Formula  Space group  Functional  Formation energy [eV per atom]
Sc2AgIn  Fm-3m  r2SCAN meta-GGA  -0.4
Bi2NiO6  P42/mnm  r²SCAN+U  -1.1
Ti5OsNb18O36  P3  r²SCAN+U  -2.7
Ca3Ni6SiB2  R-3m  r2SCAN meta-GGA  -0.4